Relaxed structures from a DFT study of a Si dangling bond (backed by two Si and one Ge, a centre of the Pb family) near the interface of SiO2 on Si0.5Ge0.5(001) strained to Si

They can include metastable forms and reference structures, such as a clean host or a free molecule. Learned potentials proposed many of the starting structures, and made any amorphous part.

A reaction's end (Ge44H8O69Si89), relaxed in HSE06:
210
Lattice="10.8886 0 0 0 10.8886 0 0.5626 0.159 30.5215" pbc="T T T"
O 2.871 8.149 0.151
O 8.375 2.667 0.271
Si 4.41 4.153 0.634
Si 1.7 7.075 0.597
Si 3.94 9.31 0.639
Si 1.327 1.221 0.713
Si 7.283 1.539 0.773
Si 7.514 7.344 0.774
Si 9.149 9.104 0.75
Si 9.447 3.777 0.852
Si 2.812 5.394 1.876
Ge 5.628 8.22 1.949
Si 8.315 5.49 2.009
Ge 0.142 8.224 1.969
Si 2.807 10.858 2.016
Ge 5.719 2.794 2.056
Si 8.28 10.815 2.12
Ge 0.113 2.622 2.176
Ge 4.21 6.761 3.313
Ge 4.213 1.381 3.362
Si 1.541 4.077 3.393
Ge 9.714 6.788 3.435
Si 1.489 9.541 3.441
Si 7.02 4.155 3.479
Si 6.883 9.548 3.487
Ge 9.621 1.259 3.561
Si 2.878 8.168 4.746
Si 2.888 2.761 4.79
Ge 0.176 5.388 4.849
Ge 5.556 5.429 4.836
Si 8.306 8.189 4.795
Si 8.321 2.76 4.854
Ge 0.143 10.801 4.932
Ge 5.53 10.893 4.87
Ge 1.547 1.379 6.224
Ge 6.963 1.39 6.245
Si 4.191 4.079 6.238
Ge 1.571 6.808 6.214
Ge 6.974 6.82 6.223
Si 4.152 9.505 6.217
Si 9.662 4.062 6.253
Si 9.607 9.48 6.274
Si 2.868 5.416 7.642
Si 8.3 5.401 7.614
Ge 0.147 8.163 7.636
Ge 5.573 8.21 7.63
Si 2.837 10.846 7.622
Si 8.286 10.861 7.642
Ge 0.154 2.738 7.662
Ge 5.584 2.769 7.653
Ge 4.178 1.35 9.006
Si 1.543 4.077 9.048
Ge 9.646 6.76 9.023
Si 1.506 9.525 9.04
Si 6.945 9.546 9.048
Ge 9.627 1.347 9.063
Si 6.983 4.092 9.054
Ge 4.199 6.807 9.058
Si 2.881 2.736 10.43
Ge 11.03 5.38 10.447
Si 2.848 8.211 10.444
Si 8.295 8.165 10.38
Ge 5.549 10.889 10.443
Si 8.297 2.753 10.468
Ge 5.6 5.414 10.464
Ge 11.018 10.838 10.47
Ge 1.559 1.352 11.842
Si 4.211 4.061 11.846
Ge 1.531 6.785 11.838
Si 9.583 9.476 11.804
Si 4.161 9.573 11.849
Ge 6.904 1.403 11.875
Si 9.655 4.066 11.873
Ge 7.003 6.816 11.857
Ge 11.065 2.724 13.245
Si 2.906 5.406 13.225
Ge 10.946 8.121 13.203
Ge 5.58 8.245 13.186
Si 8.207 10.793 13.162
Si 8.334 5.415 13.272
Si 2.858 10.887 13.316
Ge 5.538 2.791 13.367
Ge 9.606 1.235 14.477
Si 1.456 9.443 14.548
Si 1.584 4.082 14.624
Ge 4.271 6.827 14.594
Si 7.004 4.149 14.718
Ge 9.626 6.782 14.75
Si 6.896 9.541 14.667
Ge 4.15 1.394 14.829
Si 8.352 2.644 15.913
Si 2.798 8.129 15.924
Si 10.931 10.719 15.854
Ge 11.114 5.377 16.064
Ge 5.819 5.714 16.111
Si 8.243 8.233 16.072
Si 2.997 3.015 16.205
Ge 5.59 10.876 16.183
O 1.055 0.889 16.584
Si 10.03 3.61 17.199
Si 4.233 4.606 17.349
Si 3.951 9.548 17.333
Si 9.424 9.749 17.346
Si 7.31 1.169 17.394
Si 1.82 6.566 17.367
Si 0.754 2.022 17.7
O 2.225 2.715 17.674
Ge 6.935 7.189 17.786
O 3.065 5.637 17.89
O 8.406 10.932 17.883
H 2.961 10.445 17.978
H 9.578 4.024 18.537
O 5.034 4.01 18.634
O 6.847 2.049 18.685
O 1.101 7.211 18.674
O 9.986 8.954 18.666
H 3.847 1.653 18.835
Si 5.31 8.552 18.905
H 4.393 1.166 18.954
O 11.203 1.248 19.048
Si 6.328 3.41 19.385
Si 10.641 7.673 19.42
O 7.543 4.489 19.465
O 9.602 6.418 19.463
Si 8.023 6.037 19.668
O 5.862 9.865 19.746
O 4.758 7.518 20.057
Si 10.937 1.245 20.635
O 5.848 3.054 20.869
O 11.068 8.152 20.902
O 9.353 1.177 21.011
O 0.686 2.604 21.193
O 0.727 10.781 21.228
O 7.78 6.352 21.256
Si 5.646 10.38 21.273
O 4.662 0.753 21.427
O 3.274 2.953 21.538
Si 4.585 7.64 21.666
Si 4.731 2.33 21.774
O 7.077 10.843 21.825
O 1.609 4.955 21.93
Si 10.969 9.441 21.869
O 3.061 7.249 22.021
Si 8.618 0.239 22.12
Si 1.801 3.337 22.089
O 4.974 9.155 22.096
O 9.395 9.712 22.146
O 5.548 6.636 22.475
Si 7.057 6.114 22.69
Si 2.343 6.063 22.848
O 7.045 4.556 23.149
O 5.238 2.567 23.291
O 0.826 9.152 23.261
O 8.733 0.952 23.555
O 1.541 2.813 23.59
O 3.483 5.241 23.644
O 1.346 6.689 23.945
O 7.736 6.974 23.882
Si 6.246 3.523 24.117
H 1.996 3.219 24.331
Si 0.688 8.073 24.45
O 10.041 7.778 24.765
Si 8.11 1.214 25.011
O 7.237 2.573 24.962
O 5.384 4.394 25.174
Si 3.949 5.121 25.173
Si 8.611 7.238 25.215
O 7.204 10.82 25.451
O 2.791 4.198 25.84
O 4.059 6.579 25.841
O 1.393 8.637 25.768
O 9.353 1.448 26.015
O 8.765 5.838 26.029
O 7.974 8.382 26.177
O 5.458 8.833 26.221
Si 6.897 9.564 26.435
H 2.84 10.62 26.375
O 0.795 2.68 26.671
Si 4.561 7.669 26.925
Si 2.16 9.447 26.934
Si 10.186 2.238 27.141
Si 2.066 3.559 27.132
O 9.395 3.62 27.48
Si 9.003 5.198 27.496
O 3.268 8.414 27.553
O 3.151 2.62 27.866
O 5.322 4.16 27.93
O 6.922 10.175 27.94
O 5.426 6.841 28.026
O 1.096 9.948 28.048
O 1.643 4.766 28.104
O 10.214 6.034 28.204
O 5.409 1.463 28.275
O 7.63 5.365 28.326
O 10.368 1.184 28.365
Si 4.602 2.835 28.537
Si 6.048 5.458 28.599
Si 6.175 0.237 29.015
Si 0.604 5.529 29.07
Si 11.035 10.764 29.069
O 9.928 9.753 29.697
O 1.43 6.713 29.795
O 5.112 10.225 29.841
H 7.781 7.261 29.867
O 7.262 0.916 29.989
O 4.446 3.15 30.117
O 10.918 4.478 30.138
O 5.781 5.39 30.203
H 2.502 2.274 30.258
O 0.977 0.335 30.37
